{"compound": "cubic Ca7In16O32Zn", "space_group": "P-43m", "method": "r²SCANh", "magnetic moment per atom [μB per atom]": 0.00}
{"compound": "Pb5Te7", "space_group": "C2/m", "system": "(310) surface", "method": "r²SCAN+rVV10", "remark": "perhaps lowered by a distortion", "surface energy σ [J m-2]": 0.23}
{"compound": "orthorhombic AsCdGeP", "space_group": "I2_12_12_1", "system": "(110) surface", "method": "r²SCAN+rVV10", "semilocal electron affinity χ = E_vac − EC [eV]": 4.44, "semi-local DFT ionization potential (IP) [eV]": 5.16}
{"compound": "tetragonal Cu6NbTaTe8", "space_group": "P-4m2", "system": "(001) surface", "method": "r²SCAN+rVV10", "remark": "may be polar", "surface energy σ [J m-2]": 0.64}
{"compound": "monoclinic As2BaGa2", "space_group": "P2_1/c", "method": "r²SCAN", "formation energy [eV per atom]": -0.81}
{"compound": "orthorhombic Al3Pr4Si", "space_group": "Pmm2", "method": "r²SCAN", "volumetric mass density [g/cm³]": 5.04, "energy relative to competing phases [meV per atom]": 23, "total density of states (TDOS) at EF [per eV per atom]": 0.63}
{"compound": "YSc2N3", "space_group": "P-3m1", "method": "r²SCANh", "calculated band gap [eV]": 0.91}
{"compound": "YTiSbO6", "space_group": "P312", "system": "(2-1-12) surface", "method": "the study of adsorption in HSE06+D4 (starting from r²SCAN's structures)", "ΔE_ads(H2O) at the HSE06-D4 level [eV]": -1.39, "ΔE_ads(NH3) at the HSE06-D4 level [eV]": -1.61, "HSE06+D4 adsorption energy difference (H2O minus NH3) [eV]": 0.22}
{"compound": "orthorhombic Ba2Cu3GdO7", "method": "r²SCAN", "magnetic moment per atom [μB per atom]": 0.00}
{"compound": "monoclinic CdMg7O64Zn56", "space_group": "Cm", "method": "r²SCAN", "volumetric mass density [g/cm³]": 5.43, "energy relative to competing phases [meV per atom]": 14, "cohesion energy [eV per atom]": 3.93}
{"compound": "rhombohedral CoFe6Mn", "space_group": "R-3m", "system": "point defect Be(i)", "method": "r²SCAN", "binding energy of a single interstitial Be atom [eV]": -2.56, "volume occupied by a single inserted Be atom [Å³]": 13.0, "net spin moment change of the simulation cell after inserting one beryllium atom [μB]": 1.25}
{"compound": "NaCu7P8N16", "space_group": "I-4", "method": "B3LYP", "calculated band gap [eV]": 4.04}
{"compound": "monoclinic GaGe2Na4O12PTi", "space_group": "Cc", "method": "r²SCAN", "volumetric mass density [g/cm³]": 3.74, "energy relative to competing phases [meV per atom]": 50, "cohesion energy [eV per atom]": 4.98}
{"compound": "RhW7S16", "space_group": "Amm2", "method": "rev-vdW-DF2", "volume [Å3/atom]": 18.1}
{"compound": "tetragonal AsIn2Sb", "space_group": "P-4m2", "system": "point defect Li(i)", "method": "a hydrogen-like model (on r²SCAN+rVV10's band mass)", "remark": "a hydrogen-like estimate", "donor level below the CBM [eV]": 0.00, "deepest defect level measured from the nearest band edge [eV]": 0.00}
{"compound": "hexagonal Ga2KPt3", "space_group": "P6/mmm", "method": "r²SCAN", "bulk modulus [GPa]": 127}